Computed values

Rb2W3O9(TeO3) (P31c) / r²SCAN / rms vibrational amplitude of oxygen in the c direction at 298 K 0.117 Å / root mean square atomic displacement (O, ⊥ c, 298 K) 0.107 Å
Hf<sub>4</sub>CN<sub>3</sub> (#166) / r²SCAN / rms vibrational amplitude of hafnium in the c direction at 298 K 0.051 Å / root mean square atomic displacement (Hf, ⊥ c, 298 K) 0.052 Å / rms vibrational amplitude of carbon in the c direction at 298 K 0.058 Å / root mean square atomic displacement (C, ⊥ c, 298 K) 0.056 Å / rms vibrational amplitude of nitrogen in the c direction at 298 K 0.060 Å / root mean square atomic displacement (N, ⊥ c, 298 K) 0.062 Å
V<sub>2</sub>Si<sub>2</sub>O<sub>7</sub> (#2) / r²SCAN+U / root-mean-square displacement of vanadium atoms along a at 298 K 0.062 Å / root mean square displacement (RMSD) of V along the crystallographic b axis at 298 K 0.058 Å / rms vibrational amplitude of vanadium in the c direction at 298 K 0.065 Å / root-mean-square displacement of silicon atoms along a at 298 K 0.058 Å / root mean square displacement (RMSD) of Si along the crystallographic b axis at 298 K 0.061 Å / rms vibrational amplitude of silicon in the c direction at 298 K 0.067 Å
paracelsian-type SrGa<sub>2</sub>Si<sub>2</sub>O<sub>8</sub> / r²SCAN / root-mean-square displacement of silicon atoms along a at 298 K 0.075 Å / root mean square displacement (RMSD) of Si along the crystallographic b axis at 298 K 0.073 Å / rms vibrational amplitude of silicon in the c direction at 298 K 0.078 Å / root-mean-square displacement of oxygen atoms along a at 298 K 0.098 Å / root mean square displacement (RMSD) of O along the crystallographic b axis at 298 K 0.098 Å / rms vibrational amplitude of oxygen in the c direction at 298 K 0.103 Å
BaGe6N8 (Imm2) / r²SCAN / root-mean-square displacement of barium atoms along a at 298 K 0.104 Å / root mean square displacement (RMSD) of Ba along the crystallographic b axis at 298 K 0.101 Å / rms vibrational amplitude of barium in the c direction at 298 K 0.107 Å / root-mean-square displacement of germanium atoms along a at 298 K 0.060 Å / root mean square displacement (RMSD) of Ge along the crystallographic b axis at 298 K 0.061 Å / rms vibrational amplitude of germanium in the c direction at 298 K 0.056 Å
Ba<sub>3</sub>SrCa<sub>2</sub>Te<sub>6</sub> (#12) / r²SCAN+rVV10 / root-mean-square displacement of barium atoms along a at 298 K 0.111 Å / root mean square displacement (RMSD) of Ba along the crystallographic b axis at 298 K 0.108 Å / rms vibrational amplitude of barium in the c direction at 298 K 0.111 Å / root-mean-square displacement of strontium atoms along a at 298 K 0.109 Å / root mean square displacement (RMSD) of Sr along the crystallographic b axis at 298 K 0.107 Å / rms vibrational amplitude of strontium in the c direction at 298 K 0.106 Å
SrCa<sub>5</sub>O<sub>6</sub> (#12) / r²SCAN / root-mean-square displacement of strontium atoms along a at 298 K 0.069 Å / root mean square displacement (RMSD) of Sr along the crystallographic b axis at 298 K 0.069 Å / rms vibrational amplitude of strontium in the c direction at 298 K 0.069 Å / root-mean-square displacement of calcium atoms along a at 298 K 0.073 Å / root mean square displacement (RMSD) of Ca along the crystallographic b axis at 298 K 0.073 Å / rms vibrational amplitude of calcium in the c direction at 298 K 0.072 Å
ScMnSi (#189) / r²SCAN / rms vibrational amplitude of scandium in the c direction at 298 K 0.073 Å / root mean square atomic displacement (Sc, ⊥ c, 298 K) 0.076 Å / rms vibrational amplitude of manganese in the c direction at 298 K 0.081 Å / root mean square atomic displacement (Mn, ⊥ c, 298 K) 0.072 Å / rms vibrational amplitude of silicon in the c direction at 298 K 0.070 Å / root mean square atomic displacement (Si, ⊥ c, 298 K) 0.078 Å